Simulation summary

Within HISS, Ta2WVS8 (Pmm2) is found to have a largest spin moment on one atom of 1.655 μB.